At the r²SCAN+D3(BJ) level, Mg2PbS3 (space group P-3m1, No. 164) shows a formation energy from the elements of -1.36 eV atom⁻¹. According to DFT (PBEsol), TiNb5C3 (space group R3, No. 146) has a formation energy from the elements of -0.57 eV atom⁻¹. At the r2SCAN meta-GGA level, MgZn5CdS7 (space group Cm) shows a formation energy from the elements of -1.06 eV atom⁻¹. At the DFT-LDA level, PdPt2As2 (space group R-3m, No. 166) (remark: doubtful: it includes the strain energy of another functional's geometry) shows a formation energy from the elements of -0.31 eV atom⁻¹. According to GAM, Sr2OPo (space group P4/nmm, No. 129) has a formation energy from the elements of -1.76 eV atom⁻¹. At the LAK level, WTiSiGe3 (space group Amm2, No. 38) shows a formation energy from the elements of -0.01 eV atom⁻¹. According to PET-OMat-S (machine-learned potential), GaAlNSb (space group P-4m2, No. 115) has a formation energy from the elements of -0.13 eV atom⁻¹. At the HSE06 hybrid DFT level, CsRb3Cu2O4 (space group Amm2) shows a formation energy from the elements of -0.95 eV atom⁻¹.